Computed values

Compound, Space group, System, Method, Remark, Result
SrHfO3 (strontium hafnium oxide), "Imma, no. 74", +3% (001) biaxial strain, WC, -, mean electron mass 0.54 m_e
Mg2TlAl, F-43m, on the lattice of Mg2TlIn, DFT (r2SCAN), -, calculated band gap 0.00 eV
Co-Pd-Ni compound CoPd2Ni, "Pmm2, no. 25", -, r2SCAN+rVV10, -, net moment 0.84 μB/atom
HfMoS4 (hafnium molybdenum sulfide), "P-6m2, no. 187", -, DFT (PBEsol), doubtful, density of states within about 0.2 eV of the Fermi level 0.143 states/eV per atom
B2NP, "R3m, no. 160", -0.75% (0001) biaxial strain, DFT (PBE), -, lattice constant a 2.892 Å; lattice constant c 14.49 Å; density 3.159 g/cm³; mean distance to the nearest neighbour 1.689 Å; shortest distance from P to its first shell of neighbours 1.846 Å; longest distance from P to its first shell of neighbours 1.967 Å
InScAl2O6, Imm2, -, DFT-LDA, -, calculated smallest direct gap 2.363 eV
Sr2TiPbO6, P4/mmm, -, DFT (PBEsol), -, lowest optical phonon at the zone centre (negative if imaginary) -267.9 cm⁻¹
ordered Cd0.25Zn0.75S, "P3m1, no. 156", +1.5% (0001) biaxial strain, DFT (PBEsol), -, strain normal to the (0001) plane -1.018 %